Calculated properties

We ran PBEsol on RbAu₂AsS₄ (I222) and found that its bulk modulus K is 17 GPa. When Co₃Ni (R3̄m) is calculated with PBEsol, the bulk modulus K is 241 GPa. When ilmenite-type zinc metagermanate is calculated with rigid-ion Morse (force field), the bulk modulus K is 192 GPa. When Al₇P₄SbAs₂ (P1) is calculated with r2SCAN, the bulk modulus K is 80 GPa. We ran PET-OMat-S+D3(BJ) (machine-learned potential) on Sn2SSe3 (P-1) and found that its bulk modulus K is 38 GPa. When FrYPo2 (P63/mmc) is calculated with PBEsol, the bulk modulus K is 26 GPa. When Co2Ni2PdPt5Cu6 (P1) is calculated with EAM (force field), the bulk modulus K is 155 GPa. When Pd4Ni4Pt (I4/mmm) is calculated with EAM (force field), the bulk modulus K is 173 GPa. When Sr₂Ga₃ (Fdd2) is calculated with PBEsol, the bulk modulus K is 40 GPa. When LaYAu8Ag4 (P4/mmm) is calculated with PET-OMAD-S (machine-learned potential), the bulk modulus K is 113 GPa. When K₃NbSe₂Te₂ (Fmm2) is calculated with PET-OMat-S (machine-learned potential), the bulk modulus K is 13 GPa. When Li₂YLuF₈ (I4̄) is calculated with PET-MAD-S 1.6+D3(BJ) (machine-learned potential), the bulk modulus K is 89 GPa. When Hg2Zn3Se4Te (Imm2) is calculated with MACE-MPA-0 (machine-learned potential), the bulk modulus K is 47 GPa. We ran PBEsol on SrMg₂F₆ (P3̄1m) and found that its bulk modulus K is 72 GPa. We ran PET-OMat-S (machine-learned potential) on Pt7Ag6 (R-3m) and found that its bulk modulus K is 142 GPa. When HfV₈W₃ (P3m1) is calculated with PET-OMat-S (machine-learned potential), the bulk modulus K is 199 GPa. We ran r2SCAN on La4PdRh3 (Cm) and found that its bulk modulus K is 78 GPa. When Rh8Ni6SnGe (Cmmm) is calculated with PBEsol, the bulk modulus K is 236 GPa. When Ba2RhPdGa (P4/nmm) is calculated with PET-MAD-S 1.6 (machine-learned potential), the bulk modulus K is 34 GPa. We ran PBEsol on Mg₂Rh₅AlB₂ (P4/mbm) and found that its bulk modulus K is 198 GPa. When Rh₄NiIn₅ (P4/mmm) is calculated with PBEsol, the bulk modulus K is 166 GPa. We ran rVV10 on Ti₂NbTe₆ (C2/m) and found that its bulk modulus K is 32 GPa. We ran MACE-MPA-0 (machine-learned potential) on FeAl5Cd (Ama2) and found that its bulk modulus K is 86 GPa. When FeMn2Pd2Ni3 (P2/m) is calculated with MACE-MPA-0 (machine-learned potential) (remark: not the ground state), the bulk modulus K is 154 GPa. When Al4PAs2Sb (I-42m) is calculated with PBEsol, the bulk modulus K is 70 GPa. When ordered In₀.₅Ga₀.₅Te₀.₅S₂.₅ (P1) is calculated with PBEsol (remark: doubtful: it relaxed to a cell whose proportions differ from the given one's by over 8%), the bulk modulus K is 16 GPa. When LaY2Ni2Au2 (P-1) is calculated with MACE-MPA-0 (machine-learned potential), the bulk modulus K is 73 GPa. When InGa3Se3S (Pm) is calculated with rev-vdW-DF2, the bulk modulus K is 29 GPa. We ran PET-OMAD-S (machine-learned potential) on TaMo₂ (Fd3̄m) and found that its bulk modulus K is 232 GPa. We ran SevenNet-0 (machine-learned potential) on ordered K₀.₅Na₀.₅LiTiCrSe₄ (C2/m) and found that its bulk modulus K is 46 GPa. We ran MACE-MPA-0 (machine-learned potential) on Nb₂W₅C₇ (P6̄m2) and found that its bulk modulus K is 434 GPa. We ran PBEsol on AgAuAl₂O₄ (P6̄m2) and found that its bulk modulus K is 182 GPa.